DFT results

CaNi6Si4 (space group P-6m2) by r²SCAN → distance between the nearest nickel and silicon atoms 2.29 Å, distance between the nearest calcium and silicon atoms 2.89 Å
rock-salt scandium monoarsenide (space group Fm-3m) by r²SCAN → interband imaginary permittivity ε″ at 0.5 eV 3.4, interband imaginary permittivity ε″ at 0.75 eV 0.61, interband imaginary permittivity ε″ at 1 eV 3.6, interband imaginary permittivity ε″ at 1.25 eV 15, interband imaginary permittivity ε″ at 1.5 eV 16, interband imaginary permittivity ε″ at 2 eV 14